Calculated properties

Mn2F5 [C2/m, No. 12], transition: Néel
functional: PBE+U fit to orders, Monte Carlo
Néel temperature from energy mapping: 164 K
experiment: Mn2F5 (phase not stated): Néel temperature = 54 K (magnetic measurements)